First-principles data

At the optB88-vdW//rev-vdW-DF2 level, cyclo[CCH₂CH₂CH(O)CHCH₂CH₂CH]_ad + O_ad → cyclo[CCH(O)CH₂CH₂CCHCH₂CH₂]_ad + OH_ad on the (0001) surface of Ru (remark: not checked against measurements) shows a reaction energy (each species adsorbed separately) of 0.50 eV. At the LAK on r²SCAN geometries level, an O atom (neighbours Zn at 2.05 Å (which has 5 O), In at 2.12 Å (5 O), In at 2.17 Å (5 O), Zn at 2.19 Å (4 O); 2.44 Å from the defect) at an O vacancy holding two H (charge 0; as two H on metals; the missing O was bonded to 1 In and 3 Zn; nearest metals Zn at 1.9 Å, Zn at 1.9 Å, In at 2.1 Å, Zn at 2.2 Å and In at 3.6 Å) in amorphous In-Ga-Zn oxide (In:Ga:Zn = 5:1:6) (remark: such values missed their lab check; a learned potential made the glass) shows a quadrupole coupling C_Q of ¹⁷O of -2.98 MHz and a field-gradient asymmetry η of 0.77. At the ωB97X-D3(BJ) level, the WCl₅ + Zn(C₂H₅)₂ → W(C₂H₅)Cl₄ + Zn(C₂H₅)Cl TS (ligand exchange, gas phase) (doublet path) shows a W-Cl distance (breaking bond) of 2.32 Å, a W-Cl Mayer bond order (breaking bond) of 1.02, a Zn-C distance (breaking bond) of 1.97 Å, a Zn-C Mayer bond order (breaking bond) of 0.94, a W-C distance (forming bond) of 3.71 Å and a W-C Mayer bond order (forming bond) of 0.05. According to r²SCAN ΔSCF, an In atom (with a share of the trapped electrons; neighbours O at 2.10, 2.13, 2.14 and 2.22 Å; nearest metal In at 3.05 Å; 1.91 Å from the defect) at an O vacancy (charge 0; the missing O was bonded to 3 In; nearest metals In at 1.9 Å, In at 1.9 Å, In at 2.0 Å, Ga at 3.5 Å and In at 3.8 Å) in non-crystalline In–Ga–Zn oxide with [In]:[Ga]:[Zn] = 3:1:1 (remark: not checked against measurements; a learned potential made the glass) has a core-level In 3d binding-energy shift (relative to its element's mean in the defect-free film) of 0.07 eV. According to HSE06 (relaxed in HSE06), a single H substituting for one O in amorphous In–Zn oxide of composition In:Zn = 1:2 (mean over sites) (remark: a learned potential made the glass; not checked against measurements; in r2SCAN it would probably ionise first at some sites) has a lowest single-hop barrier (charge +1, from H on metal to a hydroxyl) of 1.30 eV and a lowest single-hop barrier (charge +1, H moves among the metals) of 1.63 eV. According to r²SCAN ΔSCF on r²SCAN+rVV10 geometries, an N atom (in C6H16HfN2; bonded to 2 C and Hf; one of 2 alike) of the adsorbed product of the step O-H* + O-Hf(NEtMe)3* → (O)2Hf(NEtMe)2* + HNEtMe (earlier: Hf(NEtMe)4 binds at O-H and loses NEtMe as HNEtMe) on α-cristobalite SiO₂(101) slab with single (Q3) silanols at a coverage of 4.9 nm⁻² (coverage 0.61 per nm²) (remark: its lab check passed, but had no case like this; the product may have lower forms) has a core-level N 1s binding energy (from the vacuum level of the adsorbate-free surface, calibrated to one measured line) of 403.38 eV. According to PBEsol, Mg migration by the vacancy mechanism in bixbyite In2O3 (Ia-3) (path: the lowest for long-range travel, on In's site, paired with a vacancy of In, charge -4) (remark: the pair may not be bound; a rival form or path lies close; not checked against measurements) has a migration volume (positive if pressure raises the barrier) of 2.6 Å³, a slope of the migration barrier with tensile biaxial strain in the (001) plane (minimum over orientations) of -99 meV/%, a slope of the migration barrier with tensile biaxial strain in the (001) plane (maximum over orientations) of 111 meV/%, a slope of the migration barrier with tensile strain under uniaxial stress along [110] (minimum over orientations) of -81 meV/% and a slope of the migration barrier with tensile strain under uniaxial stress along [110] (maximum over orientations) of 74 meV/%. At the ωB97X-D3(BJ) level, gaseous ICl2⁺ (singlet, cation of: iodine dichloride) shows a I-Cl distance (center to ligand) of 2.244 Å and a Cl-I-Cl angle of 101 degrees. At the r²SCAN+rVV10 level, the reaction ZnBr* + F* + HBr(g) → ZnBr2* + HF(g) at a top Zn atom (originally bonded to 4 F and 1 O) on fluorinated wz-ZnO(10-10), 11.9 F nm⁻² (1.34 nm² cell) (remark: not checked against measurements; a state may be metastable; the surface is metastable, as it has a lower form) shows a reaction energy of the ligand's uptake of -0.53 eV. At the r²SCAN+rVV10 level, an inhibitor layer of aniline (bound by aniline + OH* → C6H6N* + H2O) on a-HfO₂ with a surface OH coverage of 6.7 per nm² (1.19 nm² cell, 0.8 molecules per nm²) (remark: one patch of a glass that a learned potential made) shows a highest occupied level of the slab (relative to vacuum) of -4.82 eV and a lowest unoccupied level of the slab (relative to vacuum) of -1.47 eV. At the r²SCAN-D4//ωB97X-D3(BJ) level, the gas-phase reaction WF6 + Si(OCH3)(OSiH3)3 → W(OSi(OSiH3)3)F5 + CH3F (second reactant: a molecular model of a methoxy group; surface modeled: silica) (remark: not checked against measurements) shows a reaction enthalpy at 298 K of -10.9 kJ/mol. According to r²SCAN-D4//ωB97X-D3(BJ), the gas-phase reaction Ru(cyclo[CHCHCHCHN])(EtCp) + SiH(NH2)3 → RuH(EtCp) + Si(NH2)3(cyclo[NCHCHCHCH]) (second reactant: a molecular model of a hydride on nitride; surface modeled: silicon nitride) (remark: not checked against measurements) has a reaction enthalpy at 298 K of 186.4 kJ/mol. At the RPBE//rev-vdW-DF2 level, the reaction HF* → F* + H* on Ir(211) precovered with 14.6 F per nm² (1.09 nm² cell) (remark: not checked against measurements; an adsorbed state may be short-lived; the layer rearranges into a higher form than its reference, and a lower one may exist; the layer has a lower arrangement that the search missed) shows a reaction energy (each species adsorbed separately) of 1.66 eV. At the rev-vdW-DF2//r²SCAN+rVV10 level, the etch step (*Si)(*SiH)2SiF + H2O(g) → (*Si)(*SiH)SiF(OH) + *SiH2 (H2O breaking the Si-Si chain bond) on Si(110):H (1 H per top Si) (1.25 nm² cell) (remark: r2SCAN+rVV10 missed its lab check on barriers) shows an activation barrier (from the adsorbed state) of 1.80 eV, a transition-state energy (relative to the separated reactants) of 1.59 eV and a reverse barrier of 1.52 eV. According to r²SCAN ΔSCF on r²SCAN+rVV10 geometries, an O atom (in CO; bonded to C) of reacted tricarbonyl(2,3-dimethylbutadiene)ruthenium (split into C8H10O2Ru (on Al and Ru) and CO (on Ru)) on RuAl(110) (clean surface) (coverage 1.00 per nm²) (remark: not checked against measurements; other products may be lower) has a core-level O 1s binding-energy shift (relative to O bonded to C in gaseous Ru(dmbd)(CO)3, after adding the adsorbate-free surface's work function) of -3.71 eV, an initial-state part of the O 1s shift (relative to O bonded to C in gaseous Ru(dmbd)(CO)3, after adding the adsorbate-free surface's work function) of -0.69 eV and a final-state (screening) part of the O 1s shift (relative to O bonded to C in gaseous Ru(dmbd)(CO)3, after adding the adsorbate-free surface's work function) of -3.02 eV. According to transition-state theory with Eckart tunneling on ωB97M-V//ωB97X-D3(BJ), the gas-phase proton-transfer reaction CrO₂Cl₂ + HCOOH → CrO₂(HCOO)Cl + HCl (remark: this method missed its lab check on rates) has a log10 of the reaction probability per collision (100 °C, high-pressure limit) of -14.3, a log10 of the reaction probability per collision (200 °C, high-pressure limit) of -12.4, a log10 of the reaction probability per collision (300 °C, high-pressure limit) of -11.2 and a log10 of the reaction probability per collision (400 °C, high-pressure limit) of -10.3. According to r²SCAN+rVV10, Hf(NMe2)4 adsorbed on Mo(110), with half a layer of O in threefold hollows (2×1) (coverage 0.89 per nm², intact) (remark: partly dissociated, with a bond stretched by over 18%; at best metastable, as a reacted form is lower in r2SCAN+rVV10) has a deformation energy of the surface of 0.78 eV, a deformation energy of the adsorbate of 2.83 eV, an interaction energy of the deformed adsorbate and surface of -6.94 eV and a nonlocal dispersion term of the adsorption energy of -1.38 eV. According to PW6B95-D3(BJ)//ωB97X-D3(BJ), the gas-phase insertion MoO2I2 + SiF2 → MoO2(SiF2I)I (remark: the same calculation in ωB97M-V missed its lab check on transition metals' reaction enthalpies; a species has a lower, rearranged form) has a reaction enthalpy at 298 K of -84.7 kJ/mol. According to a mean-field microkinetic model on r²SCAN+rVV10//rev-vdW-DF2 (worse than guessing on published processes), thermal ALD of Ni2Si on Ni-terminated δ-Ni2Si(100) (axes b < a < c) from Ni(CH2CHCH2)2, then SiHCl3, then H2 (doses: 10 Pa for 2 s then 100 Pa for 10 s then 100 Pa for 10 s, with 5 s purges) (remark: this model missed its lab check; growth from the precursor alone may be false; the precursor already loosens a ligand as it lands; the model has no sink for the precursor's carbon, so any that stays limits growth) has a lowest temperature of the ALD window (scanned from 50 to 400 °C) of 150 °C. According to LAK on r²SCAN geometries, an O atom (bonded to 1 In, 1 Ga and 1 Zn; 2.42 Å from the defect) at interstitial H (charge -1; as a hydroxyl; nearest metals In at 2.4 Å, In at 2.5 Å, Ga at 2.6 Å, Zn at 2.7 Å and Zn at 2.8 Å) in amorphous In-Ga-Zn oxide (In:Ga:Zn = 3:1:2) (remark: such values missed their lab check; a learned potential made the glass; metals trap two of the electrons, and in HSE06 such forms are almost never as stable as charge +1) has a quadrupole coupling C_Q of ¹⁷O of 4.90 MHz. According to r2SCAN, an O atom (bonded to 1 In, 1 Ga and 1 Zn at 1.83 to 2.21 Å) in amorphous InGaZnO₄ cooled from the melt at 3 K/ps (defect-free, quenched sample 7) (remark: such values missed their lab check; a learned potential made the glass) has a quadrupole coupling C_Q of ¹⁷O of 3.33 MHz and a field-gradient asymmetry η of 0.46. At the transition-state theory on r²SCAN+rVV10 level, the reaction N-H* + Zr(NMe2)4 → N-Zr(NMe2)3* + HNMe2 (first ligand exchange) on β-Si3N4(0001) with 6.0 NH2 and 6.0 NH per nm² (1.50 nm² cell) (remark: this method missed its lab check on barriers) shows a log10 of the rate constant of crossing the barrier in s⁻¹ (from the adsorbed state, 100 °C) of 4.7, a log10 of the rate constant of crossing the barrier in s⁻¹ (from the adsorbed state, 200 °C) of 6.4, a log10 of the rate constant of crossing the barrier in s⁻¹ (from the adsorbed state, 300 °C) of 7.5 and a log10 of the rate constant of crossing the barrier in s⁻¹ (from the adsorbed state, 400 °C) of 8.2. According to r²SCAN-D4//ωB97X-D3(BJ), the gas-phase dissociative ionization e⁻ + BMeI2 → BMeI + I⁺ + 2 e⁻ (remark: not checked against measurements) has a thermochemical threshold energy at 0 K of 13.76 eV. At the PBEsol + defect scattering theory level, off-center substitutional F at the Rh site in Rh-Al compound RhAl (Pm-3m) (remark: not checked against measurements; may not be converged with the cell's size) shows a residual resistivity in the dilute limit of 22.7 μΩ cm per at.%. According to RPBE on rescaled r²SCAN geometries, a free-standing 0.59 nm thick (101) film of MoSi2 (I4/mmm) (6 atomic layers, both faces Si-terminated and cut 0.99 Å above the next Mo layer, 300 K, current along [010]) (remark: not checked against measurements) has a ballistic conductance per width of 4.94 G₀/nm, a ballistic conductance per cross-sectional area of 0.641 ×10¹⁵ S/m², a ratio to the bulk's ballistic conductance per area of 5.74 and a ratio to the bulk's conductivity (at the same constant relaxation time) of 4.12. At the r2SCAN level, oxygen vacancy near the a-SiO₂/a-InGaZnO₄ interface (model 2) (0.5 Å into the amorphous InGaZnO4 from interface 2, total charge 0, reaction: among the atoms of the O vacancy + H2, a step that breaks In-Si, Zn-O and H-H and forms In-O, In-O, In-O, In-H, Zn-O, Zn-O and Si-H) (remark: one path at one site in one model; a more direct path may be much lower; not checked against measurements) shows a forward barrier of 1.16 eV and a reverse barrier of 2.16 eV. At the r²SCAN+rVV10 level, orthorhombic Pca2₁ ZrO₂ ((101) film at 0% biaxial strain, single domain, axis 1 the long one and 3 along the polarization as counted from fluorite) (remark: not checked against measurements) shows an elastic constant C44 of 88 GPa, an elastic constant C55 of 91 GPa and an elastic constant C66 of 127 GPa. According to ωB97M(2)//PBE0-D3(BJ), the gas-phase reaction Ru(hfac)2(CO)2 + H2 → RuH(hfac)(CO)2 + Hhfac (hfac: hexafluoroacetylacetonato) (remark: not checked against measurements) has a reaction enthalpy at 298 K of 84.7 kJ/mol. According to rev-vdW-DF2, crystalline AsCl₃ (molecular crystal, space group P212121, 4 formula units per primitive cell) (remark: this method missed its lab check on differences between like compounds; probably too high, as the crystal has no thermal expansion or disorder) has a sublimation entropy at 298 K and 1 bar of 164 J/(mol K). According to LAK ΔSCF on r²SCAN geometries, an In atom (with a share of the trapped electrons; neighbours O at 2.08, 2.18, 2.33 and 2.57 Å; nearest metal Zn at 2.82 Å; 3.64 Å from the defect) at interstitial H (charge -1; as a hydroxyl; nearest metals Zn at 2.4 Å, Zn at 2.4 Å, Zn at 2.5 Å, In at 2.7 Å and In at 3.0 Å) in amorphous In-Zn-O with In:Zn = 1:1 (remark: not checked against measurements; a learned potential made the glass; it may ionize in a larger cell; metals trap two of the electrons, and in HSE06 such forms are almost never as stable as charge +1; without the cell's charged background, about 0.2 eV higher per unit of positive charge) has a core-level In 3d binding-energy shift (relative to its element's mean in the defect-free film) of -0.58 eV. At the rev-vdW-DF2 level, the reaction Al(CH3)3* + CuI* → Al(CH3)3I* + Cu* on Al-terminated θ-CuAl2(001) (remark: this method puts whole depositions too far uphill; the surface itself rearranges) shows a reaction energy (each species adsorbed separately) of 0.44 eV. At the r2SCAN level, Mg incorporated on the In sublattice in InP (indium phosphide) (charge -1) shows a displacement of Mg from the lattice site of 0.00 Å.